Calculated properties

formula; space group; theory; result
Ti₅Fe₄Ag; P4/mmm; r²SCAN; "NN Ti–Fe separation 2.53 Å; NN Ti–Ag separation 2.90 Å"
LaYbZn₂; Fm3̄m; r²SCAN; "NN La–Zn separation 3.18 Å; NN Yb–Zn separation 3.18 Å"
HfMnSb; Pnma; r²SCAN; "NN Mn–Sb separation 2.65 Å; NN Hf–Sb separation 2.90 Å"
TlFeO3; Pnma; r2SCAN+U; "NN Fe–O separation 2.01 Å; NN Tl–O separation 2.23 Å"
Ca2Pt12Ge7; P-3; r²SCAN; "NN Pt–Ge separation 2.46 Å; NN Ca–Ge separation 3.13 Å"
Ca₂MgNi₃As₄; P4̄m2; r²SCAN; "NN Ni–As separation 2.37 Å; NN Mg–As separation 2.57 Å; NN Ca–As separation 3.14 Å"
PaRu3; Pm-3m; r²SCAN; NN Pa–Ru separation 2.84 Å
ZrPd₈Bi₂; P1̄; r²SCAN; "distance between nearest palladium atoms 2.77 Å; NN Zr–Pd separation 2.77 Å; NN Pd–Bi separation 2.80 Å"
Na₃Cr₂US₆; C2/m; r²SCAN; "NN Cr–S separation 2.50 Å; NN U–S separation 2.71 Å; NN Na–S separation 2.75 Å"
Y4Ga12Al; Im-3m; r²SCAN; "NN Ga–Al separation 2.68 Å; distance between nearest gallium atoms 2.72 Å; NN Y–Ga separation 3.06 Å"
TiWIr₆; P6̄m2; r²SCAN; "distance between nearest iridium atoms 2.71 Å; NN W–Ir separation 2.71 Å; NN Ti–Ir separation 2.72 Å"
BaCaMgAl; F-43m; r²SCAN; "NN Ba–Al separation 3.50 Å; NN Ba–Mg separation 3.50 Å; NN Ca–Mg separation 3.50 Å"
LaPtSi; I4₁md; r²SCAN; "NN Pt–Si separation 2.45 Å; NN La–Pt separation 3.19 Å"
Hf₂Rh₂Al; Immm; r²SCAN; "NN Rh–Al separation 2.52 Å; NN Hf–Rh separation 2.71 Å"
Er₃FeSi₃; C2/m; r²SCAN; "NN Fe–Si separation 2.37 Å; distance between nearest silicon atoms 2.49 Å; NN Er–Si separation 2.88 Å"
Fe₅CoAl₆; P2/m; r²SCAN; "NN Co–Al separation 2.47 Å; distance between nearest iron atoms 2.47 Å; NN Fe–Al separation 2.49 Å"
Mg₁₄NiCrO₁₆; Pmmm; r2SCAN+U; "NN Ni–O separation 2.05 Å; NN Mg–O separation 2.06 Å; NN Cr–O separation 2.08 Å"
Ba₂PtAu₃Ga₄; P4̄m2; r²SCAN; "NN Au–Ga separation 2.60 Å; NN Pt–Ga separation 2.60 Å; NN Ba–Pt separation 3.48 Å"
MgRh₂In₂; Imma; r²SCAN; "NN Rh–In separation 2.67 Å; NN Mg–Rh separation 2.72 Å"
SrAl₂As₂; R3̄m; r2SCAN+rVV10; "NN Al–As separation 2.53 Å; NN Sr–As separation 3.12 Å"
TiRhIr₄; Cmmm; r²SCAN; "distance between nearest iridium atoms 2.68 Å; NN Rh–Ir separation 2.70 Å; NN Ti–Ir separation 2.70 Å"
La₂AuGa₄Al₃; P4̄m2; r²SCAN; "NN Ga–Al separation 2.49 Å; NN Au–Ga separation 2.63 Å; NN La–Ga separation 3.33 Å"
Ba₃CdPu₂O₉; P3̄m1; r²SCAN; "NN Pu–O separation 2.07 Å; NN Cd–O separation 2.26 Å; NN Ba–O separation 2.98 Å"
CdS; R3m; r2SCAN+rVV10; NN Cd–S separation 2.53 Å